Relaxed structures from a DFT study of the aqueous cleavage of the Si-O bond of Si(OH)3-OH by HF with H3O⁺; 3 further explicit waters, its parts already together

They can include metastable forms and fragments. Learned potentials proposed many of the starting structures.

The products' complex (1 F, 14 H, 8 O and 1 Si atoms, charge +1, singlet), relaxed in B3LYP-D4 in a continuum of water:
24
pbc="F F F"
O -1.597 -0.42 1.139
Si -0.909 -1.55 0.222
O 0.711 -1.563 0.209
O -1.45 -1.405 -1.313
O 0.261 2.106 -1.204
F -1.441 -2.951 0.809
O 2.138 -1.979 2.378
O 2.02 0.274 -1.368
O -0.522 2.063 1.313
O -1.714 1.099 -2.464
H -1.208 0.488 1.218
H 1.233 -1.732 1.052
H 2.872 0.516 -0.97
H -0.555 1.741 -1.724
H 1.833 -1.456 3.137
H -1.145 -2.026 -1.994
H 2.101 -2.9 2.682
H -0.01 2.149 -0.235
H 1.009 1.392 -1.275
H 1.65 -0.439 -0.794
H -1.161 2.757 1.549
H 0.196 2.14 1.963
H -2.564 1.507 -2.238
H -1.748 0.188 -2.091

The reactants' complex (1 F, 14 H, 8 O and 1 Si atoms, charge +1, singlet), relaxed in B3LYP-D4 in a continuum of water:
24
pbc="F F F"
O 3.113 2.262 -0.508
Si 1.865 1.231 -0.355
O 2.146 -0.11 -1.216
O 1.651 0.979 1.253
O 0.426 1.842 -0.891
F -0.053 -2.761 1.157
O -1.529 0.13 -1.365
O -0.441 -0.622 2.145
O -2.804 0.141 0.893
O 0.056 -1.887 -1.359
H 3.476 2.461 -1.384
H 1.442 -0.799 -1.308
H 2.42 0.773 1.808
H 0.087 2.667 -0.506
H -0.219 -1.824 1.603
H -0.842 0.856 -1.238
H -2.086 0.115 -0.511
H -0.987 -0.743 -1.402
H 0.272 -0.008 1.851
H -1.282 -0.277 1.763
H -3.201 1.001 1.11
H -3.52 -0.509 0.991
H -0.005 -2.569 -2.046
H 0.014 -2.349 -0.486
